a collision-limit estimate on ωB97M(2)//PBE0-D3(BJ) gives the gas-phase reaction LiCp → Li + Cp (remark: not checked against measurements) a log10 k∞ (s⁻¹), upper bound, 200 °C of -21.7, a log10 k∞ (s⁻¹), upper bound, 300 °C of -14.8 and a log10 k∞ (s⁻¹), upper bound, 400 °C of -10.0.